Simulation summary

C₁₂H₁₂BiI₃N₂ [P1̄]
functional: r2SCAN + SOC
r²SCAN energy gap with spin-orbit interaction: 2.27 eV

AgPtAuF₆ [P3̄1c]
functional: r2SCAN + SOC
r²SCAN energy gap with spin-orbit interaction: 0.97 eV